Task: estimate the DFT-LDA result for Co3Al2 (P4/mmm).
Answer: net moment 0.4 μB/atom

Task: estimate the r²SCAN result for orthorhombic TaV$_{2}$Si$_{6}$ (#21) (5 GPa).
Answer: volume 13 Å³/atom

Task: estimate the PET-OMat-S (machine-learned potential) result for ScGaAl2O6 (P-3m1) (+3% uniaxial strain along [0001], other dimensions held).
Answer: energy relative to the unstrained cell 8.802 meV/atom and uniaxial stress, positive in tension 8.806 GPa

Q: What does N12 give for monoclinic TaRe$_{2}$S$_{3}$Se$_{3}$ (#8) (remark: doubtful: it includes the strain energy of another functional's geometry)?
A: The energy of formation is -0.6 eV/atom.